DFT results

compound	space group	system	theory	remark	result
bare Si(100), with buckled dimers (p(2×2))	-	Al atom (bonded to 3 Cl, and to Si of the surface) of intact adsorbed AlCl3, coverage 0.85 per nm²	HSE06 ΔSCF on r2SCAN+rVV10 geometries	not checked against measurements	Al 2p3/2 CLS relative to Al coordinated to 3 Cl in an isolated AlCl3 molecule -2.68 eV
amorphous SiO2 network averaging 1/6 OH group per Si atom (model stoichiometry Si36O75H6)	-	one H2O molecule, static geometry at the minimum-energy site of one simulation cell, centre 2.35 Å from the closest atom of the guest-free glass, closest contact O···H = 1.59 Å	r2SCAN+rVV10	the glass is a bond-switching model	harmonic vibrational frequency of the guest's highest mode with the glass atoms frozen 3770 cm⁻¹; 2nd largest harmonic wavenumber of the guest species with the host immobilized 3620 cm⁻¹; rigid-host harmonic frequency ω of guest mode 3 (in descending order of frequency) 1610 cm⁻¹; ω_harm of the guest (4th highest mode, fixed host) 620 cm⁻¹; ω_harm of the guest (5th highest mode, fixed host) 500 cm⁻¹; ω_harm of the guest (6th highest mode, fixed host) 370 cm⁻¹
amorphous InGaZnO4 quenched at 3 K/ps	-	Zn atom (neighbours O at 1.92, 1.94 and 1.95 Å; nearest metal Ga at 2.89 Å; 1.7 Å from the defect) at an O vacancy (charge +1; the missing O was bonded to 2 Ga and 1 Zn; nearest metals Ga at 1.6 Å, Zn at 1.7 Å, Ga at 2.1 Å, Zn at 3.6 Å and Zn at 3.6 Å)	LAK on r2SCAN geometries	a learned potential made the glass; this form is never the stable one in HSE06	s-like net spin within the atom's PAW radius 0.028 electrons; l = 1 projected spin population in the atom's PAW augmentation sphere 0.040 electrons; l = 2 spin population in the atom's PAW augmentation sphere 0.013 electrons
decomposition of chemisorbed or physisorbed AlH(CH3)2Cl to surface-bound AlH(CH3)2 and Cl on Al/Rh-terminated RhAl(110)	-	-	harmonic transition-state theory on RPBE//rev-vdW-DF2	a bond is so stretched that an adsorbate may be little more than its pieces; the barrier may be far too high, as the path may not begin at the reactant's lowest pose; only an estimate, as no saddle converged	log10 of the forward rate constant in s⁻¹ at 200 °C 9.0; log10 of the forward rate constant in s⁻¹ at 300 °C 9.6; log10 of the forward rate constant in s⁻¹ at 400 °C 10.0; log10 of the backward rate constant in site⁻¹ s⁻¹ at 300 °C and unit coverages 8.2
rutile GeO2	P42/mnm	C on O's site, neutral, averaged over directions	PBEsol (partly with r2SCAN force constants) + T-matrix and Boltzmann transport	the same calculation in r2SCAN missed its lab check; the change in the bonds probably reaches beyond the atoms calculated	number density of defects degrading the 300 K lattice thermal conductivity by 10% 6e+19 cm⁻³; number density of defects degrading the 300 K lattice thermal conductivity by 50% 9.3e+20 cm⁻³
(101) facet of SiO2 (α-cristobalite) terminated by NH2 at an areal density of 4.9 nm⁻²	-	band of the N-H stretch of NH bonded to Hf and Si (one mode per cell) at the reacting site after the step N-H* + HfCl4 → N-HfCl3* + HCl, computational cell 1.6 nm² in area	rev-vdW-DF2	not checked against measurements; one of several forms of this termination; the product may have lower forms	IR intensity per cell from the dynamic dipole normal to the surface 0.4 km/mol
single W atom adsorbed on Cu(111) at a biaxial strain of −1.5%	-	-	transition-state theory on RPBE with r2SCAN+rVV10's prefactor	not checked against measurements; only a scale, as the barrier is under 3 kT	hopping rate per path in the easiest direction at 25 °C 6.3e+11 s⁻¹; hopping rate per path in the easiest direction at 100 °C 7.3e+11 s⁻¹; hopping rate per path in the easiest direction at 250 °C 8.5e+11 s⁻¹; hopping rate per path in the easiest direction at 400 °C 9.3e+11 s⁻¹
gas-phase dissociative ionization e⁻ + HfCp(OH) → Hf(OH) + Cp⁺ + 2 e⁻	-	-	ωB97M-V//ωB97X-D3(BJ)	not checked against measurements; spin-contaminated	thermochemical threshold at 0 K 12.63 eV
pre-reaction complex of the gas-phase ligand exchange RhF6 + SiH2Cl2 → RhHF5 + SiHCl2F	-	2S + 1 = 4	PBE0-D3(BJ)//ωB97X-D3(BJ)	not checked against measurements	H(298 K) − ΣH(free reactants, 298 K) 10.1 kJ mol⁻¹
N dangling bond (backed by two Si and one Ga) near the interface of Si3N4 on the polar faces of GaN	-	1.5 Å into the amorphous Si3N4 from interface 1, the Ga face, (0001), of GaN against Si3N4, total charge 0, reaction: N-H → bare N + H on a nearby anion	HISS + transition-state theory with a kT/h prefactor	one path at one site in one model; not checked against measurements	log10 of the ZPE-corrected forward rate constant in s⁻¹ at 125 °C 8.6; log10 of the ZPE-corrected forward rate constant in s⁻¹ at 400 °C 10.6; common logarithm of the zero-point-corrected back-reaction rate in s⁻¹ at 125 °C 9.8; common logarithm of the zero-point-corrected back-reaction rate in s⁻¹ at 400 °C 11.3
amorphous Si3N4 with 4.3 NH2 and 4.3 NH per nm²	-	reaction N-H* + Ru(tmm)(CO)3 → N-Ru(CO)3(tmm·H)* (Ru(tmm)(CO)3 = tricarbonyl(trimethylenemethane)ruthenium) at a full inhibitor layer of butylamine (bound by BuNH2 → C4H11N*; 1.7 per nm²), less one molecule per cell,, 1.16 nm² cell	rev-vdW-DF2//r2SCAN+rVV10	not checked against measurements; its edge-sharing tetrahedra may be unusually reactive; one patch of a glass that a learned potential made; the slab has a lower form	E(adsorbed products) − E(separated reactants) 0.02 eV
monolayer MoS2, after replacing 11.5 S per nm² by O	-	reaction S(surface) + H2O(g) → O(surface) + H2S(g), 1.40 nm² cell	rev-vdW-DF2//r2SCAN+rVV10	not checked against measurements	average ΔE of reaction over the coverage range from zero to the present coverage 1.37 eV; avg. reaction energy, initial coverage 8.6 nm⁻², final coverage as stated 1.57 eV
Si0.5Ge0.5(100)-2×1 capped with one H per dimer atom	-	etch step (*Ge)2(*SiH)GeH + F2(g) → (*Ge)2GeHF + *SiHF (F2 breaking the Ge-Si dimer bond), periodic surface cell, 1.22 nm² in area	r2SCAN+rVV10	one random arrangement of the alloy	Ge-F distance of the newly formed bond in the product 1.77 Å; Si-F distance of the newly formed bond in the product 1.60 Å
AlN (wurtzite), Gd content 33.3% of cation sites	-	film orientation (0001), +2% biaxial strain, Al32Gd16N48 simulation cell, one quasi-random structure	r2SCAN+rVV10	-	effective number of nearest neighbors of Al 3.9; mean bond distance of Al to its bonded neighbours 1.938 Å; effective number of nearest neighbors of Gd 4.1; mean bond distance of Gd to its bonded neighbours 2.279 Å; effective number of nearest neighbors of N 3.3; mean bond distance of N to its bonded neighbours 1.983 Å
bare TiN(100)	-	Si atom (in C4H12NSi; bonded to N and 2 C, and to Ti of the surface) of the adsorbed product of the step SiMe2(NMe2)2 → SiMe2(NMe2)* + NMe2*, coverage 0.86 per nm²	r2SCAN+rVV10	the product may have lower forms	interatomic distance between bonded Si and N atoms 1.89 Å; shortest Si-C bond distance 1.90 Å; length of the longest silicon–carbon bond 1.91 Å; interatomic distance of the Si-Ti bond (adsorbate to substrate) 2.61 Å; vertical offset Δz from the highest non-H atom of the pre-adsorption surface 2.4 Å
displacement of H2O from [V(H2O)6]³⁺ by NH3 to form [V(NH3)(H2O)5]³⁺ in aqueous solution	-	-	r2SCAN-D4/SMD//B3LYP-D4 with 12 explicit outer waters	the same calculation in ωB97M-V/SMD missed its lab check; the method's mean absolute error on like measurements is 1.9 log units	log K for binding at 25 °C 2.3
decomposition of chemisorbed or physisorbed CHOH to surface-bound HCO and H on Co/Si-terminated CoSi(100)	-	-	r2SCAN+rVV10//rev-vdW-DF2	the same calculation in rev-vdW-DF2 missed its lab check; the slab's lower magnetic state isn't used	activation energy from the adsorbed reactant 0.61 eV
gaseous HfCl3(dmp)	-	name: trichloro(3-dimethylaminopropyl)hafnium	ωB97X-D3(BJ)	-	C-Hf-N bond angle 75 degrees; minimum bond angle θ(Cl–Hf–Cl) 99 degrees; largest Cl–Hf–Cl bond angle 119 degrees; smallest Cl–Hf–N bond angle 85 degrees; maximum Cl-Hf-N angle 165 degrees
Si_Hf near the a-HfO2/a-InGaZnO4 interface	-	2.5 Å deep in the a-HfO2 layer measured from interface 2, bonded to 6 O	DFT-HSE06	one site in one model	net magnetic moment (spin only) in charge state +2 0.00 μB; shortest bond distance from the Si atom, to a neighbouring O, charge state +2 1.604 Å; intrinsic atomic orbital charge, Si atom, q = +2 1.72 e
OH-terminated wz-CoO(0001), 5.7 bridge-bonded OH per nm², a model for cobalt's native oxide	-	reaction MoCl5 → MoCl5* (between the inhibitors) at a full inhibitor layer of acetic acid (bound by AcOH + OH* → C2H3O2* + H2O; 5.7 per nm²), less one molecule per cell,, 1.40 nm² supercell, gas pressure 10 Pa	transition-state theory on optB88-vdW//r2SCAN+rVV10	not checked against measurements; from a constrained structure, not a true saddle; its electronic state is in doubt; the top may be a constrained point on the way into the layer; this method nearly closes the oxide's gap; with estimated vibrations	log10[k(400 °C)/s⁻¹] for the adsorbed precursor state reacting 9.6
CH3C(CH)(O)C(CH)CH2* dissociation into CH3C(O)C(CH)CH2* and CH* on Ru(10-11)	-	-	r2SCAN+rVV10//rev-vdW-DF2	not checked against measurements	surface reaction energy ΔE, each adsorbate in its own cell -1.63 eV
isolated system of one neutral magnesium atom and one neutral germanium atom	-	lowest-lying state found, measured from the free-atom dissociation limit	scalar-relativistic MP2	not checked against measurements	interatomic potential at 0.2 Å 7351.1 eV; interatomic potential at 0.25 Å 4651.4 eV; interatomic potential at 0.3 Å 3044.7 eV; interatomic potential at 0.35 Å 2063.9 eV; interatomic potential at 0.4 Å 1441.1 eV; interatomic potential at 0.45 Å 1036.4 eV
polar orthorhombic Hf0.5Zr0.5O2 (S.G. 29, Pca21), 1.56% O site vacancies, uncompensated	-	(001) film, 0% biaxial strain, Hf16Zr16O63 SQS cell, single domain, axis 1 = long axis, axis 3 ∥ P (fluorite reference)	r2SCAN+rVV10	not checked against measurements	piezoelectric coefficient e33 -1.69 C m⁻²; piezoelectric coefficient e31 -1.52 C m⁻²; piezoelectric coefficient e32 -1.63 C m⁻²; piezoelectric coefficient e15 -0.22 C m⁻²; piezoelectric coefficient e24 0.68 C m⁻²
a-InZnO (In:Zn = 1:2)	-	O atom (bonded to 2 In and 2 Zn; 3.57 Å from the defect) at an O vacancy (charge 0; the missing O was bonded to 2 In and 2 Zn; nearest metals In at 1.5 Å, Zn at 1.9 Å, In at 2.6 Å, Zn at 3.0 Å and Zn at 3.0 Å)	DFT-r2SCAN	not checked against measurements; a learned potential made the glass; with the core hole its sign may differ	initial-state O 1s core-level binding energy shift relative to the O average in the defect-free film -0.04 eV; initial-state contribution to the O 1s binding energy shift, referenced to the same atom with no defect present -0.29 eV